DFT results

compound  symmetry  system  method  remark  EA [eV]
Pb4S3Se (010)  Pmmn  9.0-Å-thick slab  r²SCAN  -  3.4
Ga3As2Sb (110)  Cmc21  4.0-Å-thick slab  HSE06  -  3.4
Mo2S3Te  C2/m  free-standing 2D crystal, 1 ML  LDA  doubtful  3.7
Ga6Te5Se  -  free-standing 2D crystal  HSE06  doubtful  3.3
NbVO5 (010)  P21/m  7.4-Å-thick slab  HISS  -  4.5
In2TiF6  C2/m  (010) surface, 15.0 Å film  HSEsol  -  4.2
Cd3Hg2S2Te3 (11-20)  R3m  4.4-Å-thick slab  r²SCAN  -  3.6
InAl3PAs3 (11-20)  P3m1  10.1-Å-thick slab  r2SCAN+D3(BJ)  -  3.8
RbKC2 (010)  Pnma  14.3-Å-thick slab  SCAN+rVV10  -  0.6
Hg2Zn3Te5 (010)  Cm  4.4-Å-thick slab  HSE06  -  3.2
Ra2PdO3  Immm  (001) surface, 6.7 Å film  HSE12s  doubtful: this k-mesh is coarse for a metal  1.1
Hg2Zn3Se4Te  Imm2  (010) surface, 8.4 Å film  HSE06  -  4.0
Zn4O3S (100)  I-42m  7.2-Å-thick slab  HSE12s  -  4.0
Pt2SSe3  P21/m  free-standing 2D crystal, 1 ML  LDA  -  4.6
CuAsF5  C2/c  free-standing 2D crystal, 1 ML  r2SCAN+D3(BJ)  not the ground state  6.9
Ti2N2O  Cmc21  (010) surface, 9.0 Å film  r²SCAN  -  2.5